Simulation summary

AuFeOTe (Cmme) ((001) biaxial strain, ε = -2.25%) was studied in GGA-PBE, where its longest distance from Te to its first shell of neighbours equals 2.897 Å and its strain normal to the (001) plane equals 1.274 %. Sn9Si3O16 (C222) (+3% biaxial strain in the (001) plane, other dimensions held) was studied in r²SCAN+rVV10 (remark: doubtful), where its hole mass (harmonic mean over directions) equals 3.252 m_e. ordered PtGe₀.₅Si₀.₅ (Pmc2₁) was studied in GGA-PBEsol, where its formation energy equals -0.60 eV per atom. Within PET-OMAD-S (machine-learned potential), PbSrNb2O6 (P4/mmm) (-2.4% biaxial strain in the (001) plane) is found to have an energy relative to the unstrained cell of 19.34 meV/atom and a mean in-plane stress, positive in tension of -10.60 GPa. A sheet of HAlO2 (+1.2% uniaxial strain in its plane, at right angles to a shortest lattice vector) was studied in GGA-PBEsol, where its electron affinity equals 1.40 eV. A 2D sheet of ordered W₀.₅Mo₀.₅Se₂ (with the lattice vectors of WMoS₄) was studied in GGA-PBEsol, where its ionization energy equals 5.10 eV. Within GFN1-xTB (tight binding), zinc-blende Si₀.₅Ge₀.₅ ((110) biaxial strain, ε = +0.8%) is found to have a lowest optical phonon at the zone centre (negative if imaginary) of 322.1 cm⁻¹. Within GGA-PBEsol, silicon carbide (SiC) (C2/m) is found to have a density of states within about 0.4 eV of the Fermi level of 0.072 states/eV per atom. Within GGA-PBE, hafnium disulphide (HfS₂) (I4₁/amd) is found to have a density of 5.630 g/cm³, a mean distance to the nearest neighbour of 2.525 Å, a lattice constant a of 5.035 Å, a lattice constant c of 11.29 Å and a shortest distance from Hf to another atom of 2.525 Å. As measured, HfS2 (P-3m1) has a density of 6.03 g/cm³. Within GGA-PBE, FeNi₆Os (C2/m) ((001) biaxial strain, ε = -3%) is found to have a volume of 11.1 Å³ per atom. Within PET-OMAD-S (machine-learned potential), CNNbRu (P6̄m2) is found to have a volume of 11.8 Å³ per atom. Within GW (G0W0 from PBE), Al₂N₄ScY (Pmm2) (uniaxial [100] strain of -4.5%) is found to have a theoretical smallest direct gap of 1.805 eV. Within GFN1-xTB (tight binding), niobium diselenide (NbSe₂) (R3̄m) (remark: without LO-TO splitting) is found to have a highest zone-center phonon of 283 cm⁻¹. A sheet of PbZrBr6 (-1.5% biaxial strain in its plane) was studied in r²SCAN, where its energy relative to the unstrained cell equals 1.689 meV/atom and its mean in-plane stress, positive in tension equals -0.281 N/m. GeMnS₂ (C2/m) ((001) biaxial strain, ε = -0.5%) was studied in HSE, where its largest spin moment on one atom equals 4.451 μB. Al₃Ga₃O₁₂W (R3) was studied in PET-OMAD-S (machine-learned potential) (remark: without LO-TO splitting), where its highest zone-center phonon equals 860 cm⁻¹. AlAs₂B₃N₂ (Imm2) was studied in r²SCAN+D3(BJ), where its volume equals 15.0 Å³ per atom. Within GGA-PBE, Al₃AsGa₃N₅ (Cm) ((010) biaxial strain, ε = -2%) is found to have a density of states within about 0.4 eV of the Fermi level of 0.030 states/eV per atom, an energy relative to the unstrained cell of 7.947 meV/atom and a mean in-plane stress, positive in tension of -5.081 GPa. PtCu6 (R-3m) (-2% biaxial strain in the (0001) plane) was studied in GGA-PBEsol, where its density of states within about 0.2 eV of the Fermi level equals 0.320 states/eV per atom, its energy relative to the unstrained cell equals 11.59 meV/atom and its mean in-plane stress, positive in tension equals -8.019 GPa. InO₃Sc (R32) ((0001) biaxial strain, ε = +1%) was studied in optB86b-vdW, where its electron effective mass equals 0.35 electron masses. NbSi₂Ta₂V (P3m1) was studied in PET-OMat-S (machine-learned potential), where its formation energy equals 0.03 eV per atom. ordered In₀.₂₅Ga₀.₇₅As (Amm2) was studied in GFN1-xTB (tight binding), where its lowest optical phonon at the zone centre (negative if imaginary) equals 20.23 cm⁻¹. Within r²SCAN, Cd3B2Ge3C2 (P-6m2) (at 3 GPa) is found to have a lattice constant a of 3.576 Å, a lattice constant c of 13.69 Å, a density of 6.580 g/cm³ and a mean distance to the nearest neighbour of 2.181 Å. Within MEAM (force field), PdCo5 (P-6m2) (-2.4% biaxial strain in the (11-20) plane) is found to have a volume of 11.5 Å³ per atom.